{"formula": "Ni2V4O9", "sg": "Cc", "case": "(11-1) surface", "xc": "r2SCAN meta-GGA", "surface energy γ [J m-2]": 1.32}